{"formula": "K2InI5", "sg": "C2", "xc": "DFT (PBEsol)", "min. optical phonon freq. at Γ (imag. as negative) [cm-1]": 11.59, "mean clamped-ion dielectric constant": 3.538, "polarization-averaged long-wavelength refractive index": 1.881}
{"formula": "Ba3S2Se", "sg": "P-3m1, no. 164", "xc": "DFT-LDA", "electron effective mass m* [m_0]": 0.40}